Task: estimate the r2SCAN shifted to the HSE06 gap result for InRuF6 [R-3].
Answer: n(0) 1.62, high-frequency dielectric constant 2.62, refractive index n (λ = 589 nm) 1.64, long-wavelength birefringence 0.008, refractive-index anisotropy at 589 nm 0.011 and Vd 28

Q: What does r2SCAN shifted to the HSE06 gap + spin-orbit coupling give for Rb2UO4 [I4/mmm]?
A: The n(0) is 1.81, the high-frequency dielectric constant is 3.27, the refractive index n (λ = 589 nm) is 1.85, the long-wavelength birefringence is 0.017, the refractive-index anisotropy at 589 nm is 0.001 and the Vd is 26.

Task: estimate the r2SCAN shifted to the HSE06 gap result for CdTh(AsO4)2 [I-4m2].
Answer: n(0) 1.83, high-frequency dielectric constant 3.36, refractive index n (λ = 589 nm) 1.86, long-wavelength birefringence 0.077, refractive-index anisotropy at 589 nm 0.080 and Vd 48

Q: What does r2SCAN shifted to the HSE06 gap give for cubic double perovskite Sr2CdWO6 [Fm-3m]?
A: The n(0) is 2.04, the high-frequency dielectric constant is 4.16, the refractive index n (λ = 589 nm) is 2.09, the Vd is 28, the optical absorption edge at 1 μm⁻¹ (direct transitions only) is 4.65 eV and the theoretical absorption onset energy minus bandgap is 0.16 eV.

Task: estimate the r2SCAN+rVV10 shifted to the HSE06 gap result for NaCaHoBr6 [P-31c].
Answer: n(0) 1.79, high-frequency dielectric constant 3.22, refractive index n (λ = 589 nm) 1.83, long-wavelength birefringence 0.015, refractive-index anisotropy at 589 nm 0.016 and Vd 32

Q: What does r2SCAN shifted to the HSE06 gap give for PbCd3(CO3)4 [R32]?
A: The n(0) is 1.78, the high-frequency dielectric constant is 3.18, the refractive index n (λ = 589 nm) is 1.81, the long-wavelength birefringence is 0.186, the refractive-index anisotropy at 589 nm is 0.200 and the Vd is 41.

Q: What does r2SCAN shifted to the HSE06 gap give for Ca2HfSnN4 [P2/m]?
A: The n(0) is 2.59, the high-frequency dielectric constant is 6.69, the refractive index n (λ = 589 nm) is 2.78, the long-wavelength birefringence is 0.188, the refractive-index anisotropy at 589 nm is 0.276 and the optical absorption edge at 1 μm⁻¹ (direct transitions only) is 2.48 eV.

Task: estimate the r2SCAN+rVV10 shifted to the HSE06 gap result for C8H8EuNO9 [P-1].
Answer: n(0) 1.72, high-frequency dielectric constant 2.96, refractive index n (λ = 589 nm) 1.78, long-wavelength birefringence 0.302, refractive-index anisotropy at 589 nm 0.347 and optical absorption edge at 1 μm⁻¹ (direct transitions only) 2.72 eV

Q: What does r2SCAN+U shifted to the HSE06 gap give for ZnCoF5 [C2/c]?
A: The n(0) is 1.61, the high-frequency dielectric constant is 2.58, the refractive index n (λ = 589 nm) is 1.64, the long-wavelength birefringence is 0.177, the refractive-index anisotropy at 589 nm is 0.208 and the Vd is 25.

Q: What does r2SCAN+U shifted to the HSE06 gap give for CaFeP2O7 [P-1]?
A: The n(0) is 1.70, the high-frequency dielectric constant is 2.89, the refractive index n (λ = 589 nm) is 1.72, the long-wavelength birefringence is 0.028, the refractive-index anisotropy at 589 nm is 0.030 and the Vd is 64.

Task: estimate the r2SCAN+rVV10 shifted to the HSE06 gap result for K2CaPaS4 [P2/m].
Answer: n(0) 2.07, high-frequency dielectric constant 4.27, refractive index n (λ = 589 nm) 2.17, long-wavelength birefringence 0.111, refractive-index anisotropy at 589 nm 0.166 and optical absorption edge at 1 μm⁻¹ (direct transitions only) 2.33 eV

Task: estimate the r2SCAN+U+rVV10 shifted to the HSE06 gap result for NiMn2O6 [P-31m].
Answer: n(0) 2.63, high-frequency dielectric constant 6.93, refractive index n (λ = 589 nm) 2.86, long-wavelength birefringence 0.583, refractive-index anisotropy at 589 nm 0.701 and Vd 7.8

Q: What does r2SCAN+rVV10 shifted to the HSE06 gap give for Ba2NBr [R3m]?
A: The n(0) is 2.25, the high-frequency dielectric constant is 5.06, the refractive index n (λ = 589 nm) is 2.44, the long-wavelength birefringence is 0.018, the refractive-index anisotropy at 589 nm is 0.005 and the optical absorption edge at 1 μm⁻¹ (direct transitions only) is 2.44 eV.

Task: estimate the r2SCAN shifted to the HSE06 gap result for SiO2 [C2/m].
Answer: n(0) 1.42, high-frequency dielectric constant 2.01, refractive index n (λ = 589 nm) 1.42, long-wavelength birefringence 0.002, refractive-index anisotropy at 589 nm 0.002 and Vd 88
As measured, SiO2 (quartz, P3121) has a refractive index of 1.55 (visible range) and a size of the birefringence of 0.009 (approximate value). As measured, SiO2 (α-quartz, P3121) has an electronic permittivity of 2.4.

Task: estimate the r2SCAN+rVV10 shifted to the HSE06 gap result for CoInTiTe3 [P21/m].
Answer: n(0) 5.15, high-frequency dielectric constant 26.6, refractive index n (λ = 589 nm) 3.94, long-wavelength birefringence 0.908, refractive-index anisotropy at 589 nm 0.626 and optical absorption edge at 1 μm⁻¹ (direct transitions only) 0.42 eV

Q: What does r2SCAN shifted to the HSE06 gap + spin-orbit coupling give for BiSeAt [P3m1]?
A: The n(0) is 4.50, the high-frequency dielectric constant is 20.2, the refractive index n (λ = 589 nm) is 3.86, the long-wavelength birefringence is 1.192, the refractive-index anisotropy at 589 nm is 0.322 and the optical absorption edge at 1 μm⁻¹ (direct transitions only) is 0.49 eV.

Task: estimate the r2SCAN shifted to the HSE06 gap result for Pd2ZrO6 [P-31m].
Answer: n(0) 2.71, high-frequency dielectric constant 7.36, refractive index n (λ = 589 nm) 2.95, long-wavelength birefringence 0.131, refractive-index anisotropy at 589 nm 0.147 and Vd 7.9

Task: estimate the r2SCAN+rVV10 shifted to the HSE06 gap result for Y2Te2S [Ibam].
Answer: n(0) 2.83, high-frequency dielectric constant 8.01, refractive index n (λ = 589 nm) 3.18, long-wavelength birefringence 0.167, refractive-index anisotropy at 589 nm 0.244 and optical absorption edge at 1 μm⁻¹ (direct transitions only) 1.89 eV

Q: What does r2SCAN shifted to the HSE06 gap give for Pr4O3Br4 [Pmm2]?
A: The n(0) is 2.36, the high-frequency dielectric constant is 5.55, the refractive index n (λ = 589 nm) is 2.71, the long-wavelength birefringence is 0.129, the refractive-index anisotropy at 589 nm is 0.488 and the optical absorption edge at 1 μm⁻¹ (direct transitions only) is 1.78 eV.

Q: What does r2SCAN shifted to the HSE06 gap give for Li2CeNdO2Te2 [P4mm]?
A: The n(0) is 2.23, the high-frequency dielectric constant is 4.96, the refractive index n (λ = 589 nm) is 2.30, the long-wavelength birefringence is 0.073, the refractive-index anisotropy at 589 nm is 0.087 and the optical absorption edge at 1 μm⁻¹ (direct transitions only) is 2.85 eV.

Task: estimate the r2SCAN+rVV10 shifted to the HSE06 gap result for C12H16MoO7P [P-1].
Answer: n(0) 1.86, high-frequency dielectric constant 3.46, refractive index n (λ = 589 nm) 1.94, long-wavelength birefringence 0.117, refractive-index anisotropy at 589 nm 0.147 and Vd 13

Task: estimate the r2SCAN shifted to the HSE06 gap + spin-orbit coupling result for Tl5BiF8 [R-3m].
Answer: n(0) 1.81, high-frequency dielectric constant 3.29, refractive index n (λ = 589 nm) 1.87, long-wavelength birefringence 0.010, refractive-index anisotropy at 589 nm 0.008 and Vd 19

Task: estimate the r2SCAN+rVV10 shifted to the HSE06 gap result for FrLaMnSe3 [Cmcm].
Answer: n(0) 2.22, high-frequency dielectric constant 4.95, refractive index n (λ = 589 nm) 2.35, long-wavelength birefringence 0.149, refractive-index anisotropy at 589 nm 0.205 and Vd 12

Task: estimate the r2SCAN+rVV10 shifted to the HSE06 gap result for Cs4TlBr5 [I4].
Answer: n(0) 1.72, high-frequency dielectric constant 2.96, refractive index n (λ = 589 nm) 1.76, long-wavelength birefringence 0.001, refractive-index anisotropy at 589 nm 0.003 and Vd 26

Task: estimate the r2SCAN+rVV10 shifted to the HSE06 gap result for CsZnPuTe3 [Cmcm].
Answer: n(0) 2.46, high-frequency dielectric constant 6.06, refractive index n (λ = 589 nm) 2.87, long-wavelength birefringence 0.197, refractive-index anisotropy at 589 nm 0.637 and optical absorption edge at 1 μm⁻¹ (direct transitions only) 2.06 eV

Q: What does r2SCAN+rVV10 shifted to the HSE06 gap give for BaGeS2 [P21/c]?
A: The n(0) is 2.49, the high-frequency dielectric constant is 6.20, the refractive index n (λ = 589 nm) is 2.70, the long-wavelength birefringence is 0.099, the refractive-index anisotropy at 589 nm is 0.109 and the optical absorption edge at 1 μm⁻¹ (direct transitions only) is 2.71 eV.

Task: estimate the r2SCAN shifted to the HSE06 gap result for CaAlSiH [P3m1].
Answer: n(0) 3.44, high-frequency dielectric constant 11.8, refractive index n (λ = 589 nm) 4.43, long-wavelength birefringence 0.232, refractive-index anisotropy at 589 nm 0.474 and optical absorption edge at 1 μm⁻¹ (direct transitions only) 1.69 eV

Task: estimate the r2SCAN shifted to the HSE06 gap + spin-orbit coupling result for Bi5Al3Cl12 [R-3c].
Answer: n(0) 2.22, high-frequency dielectric constant 4.92, refractive index n (λ = 589 nm) 2.50, long-wavelength birefringence 0.178, refractive-index anisotropy at 589 nm 0.284 and optical absorption edge at 1 μm⁻¹ (direct transitions only) 2.02 eV

Task: estimate the r2SCAN shifted to the HSE06 gap result for PbScO(AsO4) [C2/c].
Answer: n(0) 1.99, high-frequency dielectric constant 3.96, refractive index n (λ = 589 nm) 2.04, long-wavelength birefringence 0.067, refractive-index anisotropy at 589 nm 0.072 and Vd 31

Task: estimate the r2SCAN shifted to the HSE06 gap result for Nd6N3S4Br [Pnma].
Answer: n(0) 2.48, high-frequency dielectric constant 6.17, refractive index n (λ = 589 nm) 2.65, long-wavelength birefringence 0.046, refractive-index anisotropy at 589 nm 0.068 and optical absorption edge at 1 μm⁻¹ (direct transitions only) 2.51 eV

Q: What does r2SCAN shifted to the HSE06 gap give for Na3Ca2PaO6 [C2/m]?
A: The n(0) is 1.77, the high-frequency dielectric constant is 3.13, the refractive index n (λ = 589 nm) is 1.79, the long-wavelength birefringence is 0.064, the refractive-index anisotropy at 589 nm is 0.068 and the Vd is 45.

Task: estimate the r2SCAN+rVV10 shifted to the HSE06 gap result for C14H12N2O4S [P21].
Answer: n(0) 1.79, high-frequency dielectric constant 3.19, refractive index n (λ = 589 nm) 1.84, long-wavelength birefringence 0.356, refractive-index anisotropy at 589 nm 0.409 and Vd 19